First-principles data

triclinic TlMoHCl$_6$ (No. 1)
functional: r2SCAN+U+rVV10
electron density of states mass: 2.9 m_e
effective density of conduction states at 300 K: 1.3e+20 per cm³
distance to the next conduction band of its spin: 1.20 eV
hole mass: 3.9 m_e
hole density of states mass: 4.4 m_e
effective density of valence states at 300 K: 2.3e+20 per cm³